| crystal | case | method | remark | trap energy E_T − E_V for the +2/+1 transition, with respect to the Si0.75Ge0.25 valence band [eV] | trap energy E_T − E_V for the +1/0 transition, with respect to the Si0.75Ge0.25 valence band [eV] |
|---|---|---|---|---|---|
| V_Si defect in the near-interface region of SiO2-on-Si0.75Ge0.25(110) with Si0.75Ge0.25 pseudomorphically strained to Si | 6.5 Å from interface 2 on the Si0.75Ge0.25 side, at a site with 2 Ge and 2 Si nearest neighbours | TASK | one site in one model; one charge is only metastable; the same calculation in HSE06 missed its lab check | -0.59 | -0.43 |